First-principles data

r2SCAN+D3(BJ) gives GeGa2Te4 [R-3m, no. 166] a near-Fermi-level density of states (DOS, window half-width ≈ 0.2 eV) of 0.423 states/eV per atom.
DFT-LDA predicts that TiMoC [R3m] has a near-Fermi-level density of states (DOS, window half-width ≈ 0.2 eV) of 0.745 states/eV per atom and a Fermi velocity averaged over the Fermi surface of 2.554 10⁵ m/s.
RPBE gives TaWMo2 [P2/m, no. 10] a formation energy from the elements of -0.09 eV per atom.
WC predicts that ordered CuIn0.5Al0.5O2 [P-3m1, no. 164] has an average volume per atom of 11.9 A^3/atom.
LDA+U predicts that Pb3HfTi2O9 [P4mm, no. 99] has an orientationally averaged effective hole mass (harmonic average) of 0.480 m_0.
r2SCAN+D3(BJ) gives Al4N3F3 [C2, no. 5] (remark: doubtful: it includes the strain energy of another functional's geometry) a formation energy from the elements of -2.17 eV per atom.
HSE06+D3(BJ) predicts that ordered CuIn0.5Al0.5Te2 [I-4, no. 82] has a calculated Eg of 1.47 eV.
GGA-PBE predicts that PbZnS2 [P3m1] (on the lattice of HgZnS2) (remark: without LO-TO splitting) has a top zone-centre optical mode of 367 1/cm.